Computed values

- orthorhombic Y₂NiRu (Amm2): r2SCAN computed band gap 0.00 eV
- Cd2GeSe4 (I-4): r2SCAN+rVV10 shifted to the HSE06 gap computed absorption threshold measured from the band-gap energy 0.05 eV, optical absorption edge at 10 μm⁻¹ (direct transitions only) 2.89 eV, 589 nm absorption coefficient due to k-conserving transitions 2.5 per μm, limiting efficiency of a 0.5-micrometre-thick solar cell based on the direct absorption spectrum 22.5 %
- YPd3Au3 (R-3): r2SCAN DOS(EF) (with SOC) 0.41 per eV per atom
- Cu5Sb (Cmmm): r2SCAN minimum Cu–Cu interatomic distance 2.51 Å, dNN(Cu–Sb) 2.68 Å
- orthorhombic Y₆Rh₂Ge (Immm): r2SCAN Ge 4p orbital occupancy per atom 3.2, EF-referenced center of mass of the occupied Ge 4p partial DOS -2.42 eV
- monoclinic Ag₂CuPdF₆ (P2₁/c): r2SCAN E_hull 9 meV/atom, atomisation energy per atom 3.34 eV per atom, calculated density 6.29 g/cm3
- V4W2Ga3C3 (C2/c): r2SCAN heat of formation -0.40 eV per atom
- Ta3Nb4Au2 (C2/m): r2SCAN Ta 5d orbital occupancy per atom 4.0, EF-referenced center of mass of the occupied Ta 5d partial DOS -2.02 eV, Nb 4d orbital occupancy per atom 4.3, EF-referenced center of mass of the occupied Nb 4d partial DOS -1.99 eV, Au 5d orbital occupancy per atom 9.4, EF-referenced center of mass of the occupied Au 5d partial DOS -5.62 eV
- triclinic C₁₀H₁₂N₄O₅S (P1): r2SCAN+rVV10 stiffness coefficient c24 3.8 GPa, stiffness coefficient c25 -1.2 GPa, stiffness coefficient c26 -6.6 GPa, stiffness coefficient c34 4.0 GPa, stiffness coefficient c35 4.0 GPa, stiffness coefficient c36 3.4 GPa
- Y2RhIr4B4 (Fmmm): r2SCAN bulk resistivity times mean free path along the axis where the product is largest 35.4 ×10⁻¹⁶ Ω m²
- cubic TaMnFe₄ (F4̄3m): r2SCAN + spin-orbit coupling Ta orbital moment for magnetization along the a axis -0.040 Bohr magnetons, Mn orbital moment for magnetization along the a axis -0.004 Bohr magnetons, Fe orbital moment for magnetization along the a axis 0.041 Bohr magnetons
- rhombohedral Li₂PbCdBr₆ (R3): r2SCAN+rVV10 computed band gap 3.41 eV
- trigonal Cs₂CuRuCl₆ (P3̄m1): r2SCAN+rVV10 magnetization M 0.10 μB per atom
- orthorhombic MoNi₆Zn (Pmm2): r2SCAN V/N 11.3 Å^3/atom
- monoclinic Cs₂CeHo₂Se₆ (C2/m): r2SCAN+rVV10 heat of formation -1.99 eV per atom
- cubic Ba₂RhTiO₆ (Fm3̄m): r2SCAN modulus of elasticity in shear 103 GPa, Young's modulus 259 GPa, ν 0.26, calculated density 6.79 g/cm3, B 178 GPa, universal anisotropy 0.02
- triclinic C₈H₂₂I₆N₂ (P1̄): r2SCAN + spin-orbit coupling valence-band spin-splitting energy 0.00 meV, valence-band spin-splitting constant 0.00 eV Å, spin-splitting energy ΔE (CB) 0.00 meV, conduction-band spin-splitting coefficient α 0.00 eV Å
- rhombohedral Li₆PuO₆ (R3̄m): r2SCAN+U E_hull 0.0 meV/atom, calculated density 4.32 g/cm3
- TlInSn2Cl8 (P-1): r2SCAN+rVV10 heat of formation -1.28 eV per atom
- tetragonal Mg₂RhIn (I4̄m2): r2SCAN unscreened plasma energy of the conduction electrons 5.05 eV, minimum Drude plasma frequency over polarization directions 4.11 eV, lowest plasmon energy 13.55 eV, absorptance averaged over the solar spectrum in the opaque limit 46 %, visible light transmission (VLT) through a 10 nm film 20 %, hyperbolic bandwidth 0.00 eV
- rhombohedral NaCeSeS (R3m): r2SCAN+rVV10 density-of-states mass of conduction electrons 4.2 m₀, electron effective density of states (Nc) at room temperature 2.2e+20 cm⁻³, gap to the next-higher conduction band in the same spin channel 0.05 eV, energy distance to the bottom of the conduction band of opposite spin 0.20 eV, hole effective mass 32 m₀, DOS effective mass m*_DOS (holes) 22 m₀
- monoclinic Ca₂Sn₂Bi₃ (C2/m): r2SCAN+rVV10 mean ε2 over 800–2500 nm (interband only, no Drude term) 20
- orthorhombic HfZn₃ (Cmcm): r2SCAN (remark: metallic, and in good metals electrons carry most of the heat) B/G ratio 2.78, longitudinal elastic wave velocity (vl) 4.14 km/s, speed of sound (transverse waves) 2.04 km/s, mean sound speed 2.29 km/s, Debye temperature TD 273 K, minimal lattice thermal conductivity (k_min) 0.73 W m⁻¹ K⁻¹
- Na4Fe2(PO4)3 (R-3c): r2SCAN+U modulus of elasticity in shear 50.2 GPa, Young's modulus 129 GPa, ν 0.28, calculated density 3.32 g/cm3, B 96.6 GPa, universal anisotropy 0.18